Simulation summary

Within PET-MAD-S 1.6 (machine-learned potential), PbSn5Se5S in Cm (remark: doubtful: the cell and its end members may not have kept one structure) is found to have a mixing energy relative to PbSn5Se6 and PbSn5S6 in the C2/m structure of -0.420 meV per atom.